At the r²SCAN level, SnWO5 (Pmn21, orthorhombic) (under biaxial strain of -4.5% in the (010) plane) shows a volume of 13 Å³ per atom. According to GGA-PBEsol, LaNi2Ge2 (I4/mmm, tetragonal) (uniaxial strain ε = -0.5% along [001]) has a lattice constant a of 4.160 Å, a lattice constant c of 9.737 Å, a density of 7.914 g/cm³, a mean distance to the nearest neighbour of 2.531 Å, a shortest distance from Ni to its first shell of neighbours of 2.364 Å and a longest distance from Ni to its first shell of neighbours of 2.364 Å. Experiment gives unstrained LaNi2Ge2 (CeAl2Ga2 type, I4/mmm) a = 4.187, c = 9.918 Å. At the GGA-PBE level, ZrTaTe4 (P-3m1, trigonal) (+1.5% strain along [11-20], no Poisson relaxation) shows a theoretical band gap of 0.0 eV. At the LDA level, TiO2 (titania) (P42/nmc, tetragonal) (P = 7.5 GPa) shows an enthalpy relative to the P21/c structure of 103.2 meV/atom. At the PET-OMat-S+D3(BJ) (machine-learned potential) level, ordered Hg0.25Zn0.75Te (P3m1, trigonal) shows a shear modulus (Hill average) of 17.93 GPa, a Young's modulus (Hill average) of 47.52 GPa, an elastic constant C11 of 68.17 GPa, an elastic constant C12 of 35.35 GPa, an elastic constant C13 of 28.03 GPa and an elastic constant C33 of 88.94 GPa. At the RPBE level, RuNiAl2 (P4/mmm) (+1.6% uniaxial strain along [001], other dimensions held) (remark: without LO-TO splitting) shows a highest zone-center phonon frequency of 347 cm⁻¹. At the GGA-PBE level, Pt3Pb2TeS (R3m) (-1% uniaxial strain along [0001]) shows a mean transverse strain of 0.575 %. According to GGA-PBEsol, Ni3Ga (Pm-3m) has a density of 9.223 g/cm³, a mean distance to the nearest neighbour of 2.501 Å, a lattice constant a of 3.537 Å and a mean distance from the Ni site to its 12 nearest neighbours of 2.501 Å. When it is measured, a = 3.582 Å (ordered Cu3Au type). According to PET-OMAD-S (machine-learned potential), W2MoSi6 (C222, orthorhombic) has a volume of 13 Å³ per atom. At the GLLB-SC level, Rb5AgTe3 (P-62m) (at 4 GPa) shows a mean electron effective mass of 0.34 electron masses. According to GGA-PBEsol, Sn5Ge3Si4 (P3m1) (-1.5% uniaxial strain along [1-100]) has a uniaxial stress, positive in tension of -1.201 GPa. According to PET-OMAD-S (machine-learned potential), Cu2Ni3Sn2 (Cm, monoclinic) (under biaxial strain of +1.2% in the (100) plane) has an energy relative to the unstrained cell of 0.462 meV/atom and a mean in-plane stress, positive in tension of 0.379 GPa. According to PBE+U, EuTl3Sb2As (P63/mmc) has a volume of 35 Å³ per atom. At the PET-MAD-S 1.6 (machine-learned potential) level, SbVC2 (P63mc, hexagonal) (remark: without LO-TO splitting) shows a highest zone-center phonon frequency of 632 cm⁻¹. According to GGA-PBE, NiAs-type chromium monoantimonide (ferromagnetic order) has a lattice constant a of 4.008 Å, a lattice constant c of 5.852 Å, a density of 7.088 g/cm³ and a mean distance to the nearest neighbour of 2.738 Å. In the lab, CrSb (NiAs type, P63/mmc) shows a = 4.13, c = 5.45 Å. In the lab, CrSb (hexagonal, P63/mmc) shows a density of 7.11 g/cm³ (298 K). At the HSE06@PBE level, HgAlInS2Se2 (C2, monoclinic) shows a theoretical smallest direct gap of 2.073 eV.